Calculated properties

compound & space group & theory & remark & a-axis length of the hexagonal cell [Å] & lattice parameter c (hexagonal setting) [Å] \\
\hline
KZrS$_{2}$ & R-3m & DFT (r2SCAN) & the lattice has imaginary phonons at 295 K in one or more functionals & 3.745 & 22.236 \\